DFT results

HgMgS₂ (P3m1)
functional: HSE03
computed bandgap energy: 1.49 eV

MoSeTe (R3m), [11̄00]–[112̄0] shear strain: +6.75%
functional: B3LYP
computed bandgap energy: 1.44 eV

HgNa₂O₂ (I4/mmm), [100]–[001] shear strain: +2.4%
functional: GW (G0W0 from PBEsol)
computed bandgap energy: 3.46 eV

BaSrZr2O6 (Amm2), +2.25% shear strain between [100] and [010]
functional: PBEsol
computed bandgap energy: 3.14 eV

AuCuSn₈ (C222), under uniaxial strain of +1.6% in the [010] direction, other dimensions fixed
functional: vdW-DF-cx
computed bandgap energy: 0.00 eV

Ni2Ge (P63/mmc), +3% uniaxial strain along [0001]
functional: LDA
computed bandgap energy: 0.00 eV

Pt6Si5 (P21/m), -1% uniaxial strain along [010]
functional: SCAN
computed bandgap energy: 0.00 eV

N₂RuZr (R3̄m)
functional: r2SCAN
computed bandgap energy: 0.62 eV